{"compound": "rhombohedral InAlS3", "space_group": "R-3", "method": "PBE", "bulk modulus [GPa]": 81}
{"compound": "BiSbSeTe2", "space_group": "C2/m", "method": "PET-OMat-S+D3(BJ) (machine-learned potential)", "bulk modulus [GPa]": 30}
{"compound": "cubic SnPb3Te4", "space_group": "Pm-3m", "method": "SevenNet-l3i5 (machine-learned potential)", "bulk modulus [GPa]": 39}
{"compound": "Ti4CoAlN2", "space_group": "P-6m2", "method": "PET-OMat-S (machine-learned potential)", "bulk modulus [GPa]": 164}
{"compound": "monoclinic Al6As5P", "space_group": "Cm", "method": "PET-OMat-S (machine-learned potential)", "bulk modulus [GPa]": 70}
{"compound": "NbMoO4", "space_group": "P21/c", "method": "PET-OMat-S (machine-learned potential)", "bulk modulus [GPa]": 216}
{"compound": "orthorhombic MgZnSiO4", "space_group": "Imma", "method": "SevenNet-0 (machine-learned potential)", "bulk modulus [GPa]": 180}
{"compound": "monoclinic In3Ga3P3Sb2As", "space_group": "Cm", "method": "PET-OMAD-S (machine-learned potential)", "bulk modulus [GPa]": 57}
{"compound": "wurtzite GaAs", "space_group": "P6_3mc", "method": "PBEsol", "bulk modulus [GPa]": 71, "experimental value": "GaAs (phase not stated): bulk modulus 75.5 GPa (298 K, cubic, from single-crystal elastic constants)"}
{"compound": "monoclinic Ga3PAsSb", "space_group": "Cm", "method": "PBE", "bulk modulus [GPa]": 58}
{"compound": "periclase (MgO)", "method": "PBEsol", "bulk modulus [GPa]": 161, "experimental value": "bulk modulus 162.2 GPa (periclase, adiabatic, ultrasonic)"}
{"compound": "monoclinic Ga4Al2SbP2N3", "space_group": "Pm", "method": "PET-MAD-S 1.6 (machine-learned potential)", "bulk modulus [GPa]": 97}
{"compound": "trigonal CoNiCu2Al6", "space_group": "P3m1", "method": "PET-OMat-S (machine-learned potential)", "bulk modulus [GPa]": 119}
{"compound": "triclinic Y4Sc2AlInN8", "space_group": "P1", "method": "MACE-MPA-0 (machine-learned potential)", "bulk modulus [GPa]": 147}
{"compound": "trigonal In3Ga2AlN6", "space_group": "P3m1", "method": "PET-OMat-S (machine-learned potential)", "bulk modulus [GPa]": 141}
{"compound": "cubic Si3Ge5", "space_group": "P-43m", "method": "PET-OMAD-S (machine-learned potential)", "bulk modulus [GPa]": 72}
{"compound": "Te3Se", "space_group": "Im-3m", "method": "PBEsol", "bulk modulus [GPa]": 63}
{"compound": "monoclinic Ta5NbN3", "space_group": "Cm", "method": "PET-MAD-S 1.6 (machine-learned potential)", "bulk modulus [GPa]": 239}
{"compound": "cubic Li4ZnCd3As4", "space_group": "P-43m", "method": "PBE", "bulk modulus [GPa]": 46}
{"compound": "cubic LiGaSi", "space_group": "F-43m", "method": "r2SCAN", "bulk modulus [GPa]": 65}
{"compound": "tetragonal HfPtBi", "space_group": "I4mm", "method": "PBE", "bulk modulus [GPa]": 84}
{"compound": "orthorhombic Bi2S2BrCl", "space_group": "Pmn2_1", "method": "PET-MAD-S 1.6+D3(BJ) (machine-learned potential)", "bulk modulus [GPa]": 24}
{"compound": "orthorhombic Ta2WMo3", "space_group": "Amm2", "method": "PET-MAD-S 1.6 (machine-learned potential)", "bulk modulus [GPa]": 186}
{"compound": "cubic Ag3Sb", "space_group": "Pm-3m", "method": "PBE", "bulk modulus [GPa]": 80}